## ZrTi2GeO8 (Cm)
LDA results
remark: doubtful
m_e*: 0.98 m₀

## Sn3GeO4 (Cm)
rev-vdW-DF2 results
m_e*: 0.28 m₀

## Na5LiS6 (Amm2), -0.75% biaxial strain in the (001) plane
PBE results
m_e*: 0.36 m₀

## Al2GaIn2Sb5 (Cm, #8), (001) biaxial strain, ε = -3%
PBEsol results
m_e*: 0.14 m₀

## B2Ga2N3P (Cm, #8), at the lattice parameters of Al2B2N3P
PBE results
m_e*: 0.36 m₀

## K2Te3 (Pnma, #62), +3.6% [010]/[001] shear strain
PBEsol results
m_e*: 0.22 m₀

## Cd3MgO8Sn2 (Pm, #6)
PBEsol results
m_e*: 0.18 m₀

## W3MoS5Se3 (Pm)
GLLB-SC results
remark: doubtful
m_e*: 0.78 m₀

## HfO6Sr2Zr (Pmm2, #25), at a pressure of 3 GPa
optB88-vdW results
remark: doubtful: this method may have relaxed the cell to another structure than the given one
m_e*: 0.51 m₀

## Li2BiNbO6 (Amm2), -3% uniaxial strain along [010]
PBE results
remark: doubtful: the gap is so narrow that the bands may be inverted
m_e*: 0.65 m₀

## GeN4Si2 (Pm, #6), -3% [001] uniaxial strain, lateral dimensions fixed
GFN1-xTB (tight binding) results
m_e*: 0.83 m₀

## Mg2N4SiSn (Aem2, #39)
LDA results
remark: doubtful: the cell isn't fully relaxed
m_e*: 0.27 m₀

## Ge5Si9 (R3m, #160), ε_[0001] = +0.75%, uniaxial
PBE results
m_e*: 0.27 m₀

## wurtzite AlP, at the lattice parameters of GaP
AM05 results
m_e*: 0.32 m₀

## ordered GeSe0.5Te0.5, two-dimensional structure
GLLB-SC results
m_e*: 0.55 m₀

## CaH8Mg3 (Immm, #71), at a pressure of 4.5 GPa
PBEsol results
m_e*: 0.54 m₀

## ZnHgS2 (P-4m2)
PBE+D4 results
m_e*: 0.07 m₀

## Cd3S2Se2Zn (R3m, #160), (11-20) biaxial strain, ε = +1.5%
PBEsol results
m_e*: 0.07 m₀

## anhydrite (CaO4S), ε_[100] = +1.6%, uniaxial
mBJ results
m_e*: 2.75 m₀

## Al2Br8KRb (Cmmm, #65)
PBEsol results
m_e*: 0.33 m₀

## ClCu2Li2N (Immm, #71)
PBEsol results
remark: doubtful
m_e*: 0.42 m₀

## ordered Ga0.5Al0.5P (P3m1, #156)
revPBE results
m_e*: 0.15 m₀

## ordered CdS0.8Se0.2 (Cm, #8)
GLLB-SC results
m_e*: 0.15 m₀

## AlInO3 (R3c, #161), (0001) biaxial strain, ε = +4.5%
PBE+D3 results
m_e*: 0.23 m₀

## AlBInN3 (P21, #4)
PBE results
m_e*: 0.37 m₀

## As4CdMg4Zn (Pm, #6)
PW91 results
m_e*: 0.06 m₀

## NbO5Ta (P2/m, #10)
GLLB-SC results
remark: doubtful
m_e*: 1.84 m₀

## PbS, two-dimensional structure
MS2 results
m_e*: 0.16 m₀

## BrTl (F-43m, #216)
PBE results
m_e*: 0.71 m₀
experiment: BrTl (Pm-3m): electron mass 0.52 m_e (polaron mass, low temperature, cyclotron resonance)

## Cu7InO4 (C2/m, #12)
PBE results
m_e*: 0.22 m₀

## Sb2SnTe4, two-dimensional structure, biaxial in-plane strain ε = +1.5%
LDA results
m_e*: 0.09 m₀

## AlBi2FeO6 (R3, #146), +3% (0001) biaxial strain, out-of-plane dimension fixed
vdW-DF-cx results
remark: not the ground state
m_e*: 3.60 m₀